Crystal & Symmetry & Functional & Density [g/cm³] & Mean distance to the nearest neighbour [Å] & Lattice constant a [Å] & Lattice constant b [Å] & Lattice constant c [Å] & Β of the conventional cell [°] \\
\hline
HgLi2GeS2Se2 & #5 & r²SCAN & 4.623 & 2.353 & 12.60 & 5.694 & 5.683 & 116.2 \\